DFT results

At the DD-RSH-CAM level, the point defect Cu_Zn in MgZn₃Se₄ in P4̄3m, No. 215 (alloy with ordered site occupancies) (remark: this method missed its lab check on levels) shows a PL band width W(300 K) for hole capture by the -1 state of 0.27 eV.
According to HSE06, a Ga_Si-Cuᵢ pair in alpha-quartz silica (charge +1, spin 1/2, about C1 symmetry, nucleus: O with 2 Si at 1.68 Å and 1 Cu at 1.93 Å, 1.93 Å from the atom with the most spin) has a smallest-magnitude principal value of the ¹⁷O hyperfine tensor of -18.0 MHz, an intermediate-magnitude principal value of the ¹⁷O hyperfine tensor of -18.2 MHz, a ¹⁷O A-tensor eigenvalue of largest magnitude of -38.7 MHz and a core-polarization contribution to the ¹⁷O isotropic hyperfine coupling constant of 4.44 MHz.
At the rev-vdW-DF2 level, 4-atom Ta nanocluster on adsorbate-free beta-Si₃N₄(0001) (most stable configuration found, no reaction with the surface) (remark: the same calculation in r2SCAN+rVV10 missed its lab check; an atom lies within the surface; the intact adatom is only metastable; rests on an intact structure that is metastable against reacting with the surface; a cluster fell apart in this method; the surface is metastable, as it has a lower form) shows a binding energy per atom relative to isolated adatoms (positive = bound) of -0.63 eV and a ΔE for detaching one adatom to infinite separation on the surface of -0.59 eV.
According to HSE06 on r²SCAN geometries, an O atom (bonded to 3 In; 3.22 Å from the defect) at an O vacancy holding one H (charge +1; as H on metal; the missing O was bonded to 2 In and 2 Zn; nearest metals In at 1.9 Å, Zn at 2.0 Å, Zn at 2.4 Å, In at 2.6 Å and Ga at 3.5 Å) in amorphous multicomponent oxide with In, Ga and Zn cations in a mole ratio of 5:1:3 (remark: such values missed their lab check; a learned potential made the glass) has a NQCC C_Q for ¹⁷O of 5.27 MHz.
According to PBEsol, Ru₄₈W₁₂C₄₀ with an amorphous structure (quenched from the melt) (remark: some light atoms bonded to each other; a learned potential made the glass) has a dens. of 11.2 g cm⁻³.
According to r2SCAN, substitutional Si on a Ni site at the metastable NiAl(110)/N-terminated wurtzite AlN(0001̄) coincidence interface (area per solute 0.93 nm², supercell with 8:11 surface cells, rotation angle 12.4°, in-plane strains in AlN of 3.7% and -2.7%) (remark: not checked against measurements; an idealized interface, with no sites tried inside the AlN; the clean interface may be only metastable; the conductor would break within itself first; the fracture surfaces are metastable) has a free-surface segregation energy from a substitutional site in bulk NiAl (negative if bound), solute on the NiAl fracture surface of -3.39 eV.
According to HSE06, the point defect Crᵢ in ζ-niobium(V) oxide has a nearest-neighbour Cr–O distance, charge state +6 of 1.61 Å, a nearest-neighbour Cr–O distance, charge state +5 of 1.62 Å, a nearest-neighbour Cr–O distance, charge state +4 of 1.75 Å, a nearest-neighbour Cr–O distance, charge state +3 of 1.93 Å, a nearest-neighbour Cr–O distance, charge state +2 of 1.93 Å and a nearest-neighbour Cr–O distance, charge state +1 of 1.94 Å.
According to PW6B95-D3(BJ)//ωB97X-D3(BJ), the reactant complex of the gas-phase oxidative addition Rh(EtCp) + H2O → RhH(EtCp)(OH) (triplet multiplicity) (remark: not checked against measurements) has an enthalpy at 298 K with respect to the infinitely separated reactants of -51.5 kJ mol⁻¹.